Formula, Space group, Case, measured, Theory, Remark, Formation energy [eV atom⁻¹]
C1 Ge1 Si2, #160, -, -, MACE-MPA-0 (machine-learned potential), -, 0.26
ordered In0.8Ga0.2P0.2As0.8, #160, -, -, SevenNet-l3i5 (machine-learned potential), -, -0.25
Ti2CS, P63/mmc, -, -, PET-OMat-S (machine-learned potential), -, -1.28
O12 P1 Sb2 Sr5, #2, -, -, TPSS, doubtful: it includes the strain energy of another functional's geometry, -2.23
Cs2 Pd2 Pt1 Se4, #69, -, -, rev-vdW-DF2, -, -0.70
In3Sn, I4/mmm, -, -, PBE, -, 0.01
ordered In0.25Ga0.75As0.75Sb0.25, #8, -, -, rSCAN, doubtful: it includes the strain energy of another functional's geometry, -0.37
Co3 Ge1 Si2 Ti3, #189, -, -, LDA, -, -0.80
Lu3Pt3InSn2, Amm2, -, -, r2SCAN, -, -1.13
KI (potassium iodide), #221, -, KI (Fm-3m): formation enthalpy -327.65 kJ/mol (298 K), PET-MAD-S 1.6+D3(BJ) (machine-learned potential), -, -1.89
Al1 B1 In2 P4, #8, -, -, PET-OMat-S (machine-learned potential), -, -0.13
orthorhombic CsPbBr3, Pnma, -, -, PET-OMAD-S+D3(BJ) (machine-learned potential), -, -1.54
Te8 V1 Zr1, #89, -, -, PBE, -, -0.37
ordered AlTe0.5Se0.5, #160, "2D form, 1L", -, MACE-MPA-0+D3(BJ) (machine-learned potential), -, -0.40
ordered SnS1.25Te0.5Se0.25, #8, -, -, PBE, -, -0.28
WCr2Si6, C222, -, -, PET-OMat-S (machine-learned potential), -, -0.29